DFT results

compound, symmetry, method, remark, result
Hf4TiS6Se4, P3m1, rVV10, doubtful: the gap is so narrow that the bands may be inverted, hole mass (harmonic mean over directions) 0.179 m_e
MoZnInF₆, "P312, #149", DFT (PBEsol), -, hole mass (harmonic mean over directions) 3.469 m_e; shear modulus (Hill average) 11.22 GPa; Young's modulus (Hill average) 30.51 GPa; elastic constant C11 67.13 GPa; elastic constant C12 41.65 GPa; elastic constant C13 26.12 GPa
Pd2Sn2Se5S, Cm, rVV10, -, hole mass (harmonic mean over directions) 1.917 m_e; shear modulus (Hill average) 12.06 GPa; Young's modulus (Hill average) 31.94 GPa; highest zone-centre vibration of the computed cell 315.1 cm⁻¹; energy of mixing from PdSnSe3 and PdSnS3 in the C2/m structure -3.273 meV/atom; Poisson's ratio (Hill average) 0.325
Ba₂Ag₅BiSe₅S, "Cm, #8", rev-vdW-DF2, -, hole mass (harmonic mean over directions) 0.797 m_e
CsRbK₂MgAs₂, "R3m, #160", SCAN+rVV10, -, hole mass (harmonic mean over directions) 1.709 m_e
CsNa2BiBr6, R3, PBEsol+D3(BJ), -, hole mass (harmonic mean over directions) 2.580 m_e
AgGa₄AlS₈, "P-42m, #111", DFT (r2SCAN), -, hole mass (harmonic mean over directions) 1.196 m_e
VCoGe, "F-43m, #216", DFT (r2SCAN), -, hole mass (harmonic mean over directions) 1.389 m_e; shear modulus (Hill average) 100.1 GPa; Young's modulus (Hill average) 256.4 GPa; elastic constant C11 321.3 GPa; elastic constant C12 132.3 GPa
BaSrW₂O₈, "I-4, #82", DFT (r2SCAN), -, hole mass (harmonic mean over directions) 2.702 m_e; shear modulus (Hill average) 30.13 GPa; Young's modulus (Hill average) 78.74 GPa; highest zone-centre vibration of the computed cell 934.9 cm⁻¹; energy of mixing from BaWO4 and SrWO4 in the I41/a structure 9.603 meV/atom; Poisson's ratio (Hill average) 0.307
Zn₂Ge₂P₃Sb, "C2, #5", MS1, -, hole mass (harmonic mean over directions) 0.189 m_e
CuIn₂PS₂, "I-4m2, #119", LAK, -, hole mass (harmonic mean over directions) 0.393 m_e
HfSe₂Br₂, "C2/m, #12", rVV10, doubtful, hole mass (harmonic mean over directions) 1.295 m_e
RaSrSTe, "R3m, #160", optPBE-vdW, -, hole mass (harmonic mean over directions) 0.499 m_e
KRhS₂, "R-3m, #166", TASK, -, hole mass (harmonic mean over directions) 1.661 m_e
LiInRuH₆, "P312, #149", DFT (r2SCAN), doubtful, hole mass (harmonic mean over directions) 4.334 m_e
MgZn₃S₂Te₂, "R3m, #160", DFT (PBEsol), -, hole mass (harmonic mean over directions) 0.245 m_e
Al5PAs4, I-4, HLE17, -, hole mass (harmonic mean over directions) 0.314 m_e
Pb2Zn2SSe3, Pm, DFT (r2SCAN), doubtful: it relaxed to a cell whose proportions differ from the given one's by over 8%, hole mass (harmonic mean over directions) 0.380 m_e
Al₂TeSe₄, "I4/m, #87", DFT (PBEsol), -, hole mass (harmonic mean over directions) 0.869 m_e; shear modulus (Hill average) 22.02 GPa; Young's modulus (Hill average) 50.57 GPa; elastic constant C11 51.57 GPa; elastic constant C12 -4.35 GPa
Na₂HgSiS₃Te, "Cm, #8", DFT (r2SCAN), -, hole mass (harmonic mean over directions) 1.033 m_e
Zn₂Sb₂O₇, "C2/c, #15", DFT (PBEsol), -, hole mass (harmonic mean over directions) 3.067 m_e; shear modulus (Hill average) 22.02 GPa; Young's modulus (Hill average) 58.79 GPa; Poisson's ratio (Hill average) 0.335; longitudinal speed of sound in a polycrystal 4.155 km/s
YHCl2, P63/mmc, optB88-vdW, -, hole mass (harmonic mean over directions) 1.436 m_e; shear modulus (Hill average) 20.06 GPa; Young's modulus (Hill average) 50.00 GPa; elastic constant C11 112.7 GPa; elastic constant C12 28.47 GPa
RbTlCuAuI₄, "C2, #5", DFT (r2SCAN), -, hole mass (harmonic mean over directions) 2.289 m_e; highest zone-centre vibration of the computed cell 241.6 cm⁻¹
In₄GaP₃As₂, "Imm2, #44", DFT (r2SCAN), -, hole mass (harmonic mean over directions) 0.125 m_e
Na₂B₂ZrO₆, "R-3m, #166", mBJ, doubtful, hole mass (harmonic mean over directions) 2.181 m_e
Na2HgTe, Fm-3m, DFT (r2SCAN), -, hole mass (harmonic mean over directions) 0.278 m_e
Ca₆SeS₅, "P-62m, #189", WC, -, hole mass (harmonic mean over directions) 0.474 m_e
SrPb2O2Cl2, C2/m, DFT (r2SCAN), doubtful, hole mass (harmonic mean over directions) 2.628 m_e
Cd₂SiTe₄, "I-42m, #121", r2SCAN+D3(BJ)-ATM, -, hole mass (harmonic mean over directions) 0.517 m_e
Li₂YLuS₄, "I-4m2, #119", DFT (r2SCAN), -, hole mass (harmonic mean over directions) 0.593 m_e; highest zone-centre vibration of the computed cell 307.6 cm⁻¹; energy of mixing from LiLuS2 and LiYS2 in the I41/amd structure 2.506 meV/atom
SrH₂PbO₂Br₂, "Cm, #8", DFT (PBEsol), -, hole mass (harmonic mean over directions) 1.644 m_e; shear modulus (Hill average) 12.40 GPa; Young's modulus (Hill average) 32.69 GPa; Poisson's ratio (Hill average) 0.318; longitudinal speed of sound in a polycrystal 2.938 km/s; transverse speed of sound in a polycrystal 1.518 km/s
Pb₂SnSTe₂, "P3m1, #156", r2SCAN+rVV10, doubtful, hole mass (harmonic mean over directions) 0.090 m_e